amorphous In-Ga-Zn oxide (In:Ga:Zn = 3:1:2), random O atom, defect-free; r²SCAN with a full core hole (remark: such values missed their lab check; a learned potential made the glass); centroid of the O K-edge absorption (over 528 to 548 eV, with 1 eV broadening, calibrated to ZnO's measured peak, mean over 32 sites) 538.44 eV; centroid of the O K-edge absorption (over 528 to 548 eV, with 1 eV broadening, calibrated to ZnO's measured peak, lowest of 32 sites) 538.07 eV; centroid of the O K-edge absorption (over 528 to 548 eV, with 1 eV broadening, calibrated to ZnO's measured peak, highest of 32 sites) 539.03 eV; scatter (1σ) of the centroid of the O K-edge absorption (over 32 sites) 0.23 eV; centroid of the O K-edge absorption (over 528 to 548 eV, with 1 eV broadening, calibrated to ZnO's measured peak, mean over the 4 sites where it's bonded to 3 In) 538.41 eV; centroid of the O K-edge absorption (over 528 to 548 eV, with 1 eV broadening, calibrated to ZnO's measured peak, mean over the 8 sites where it's bonded to 3 In and 1 Zn) 538.33 eV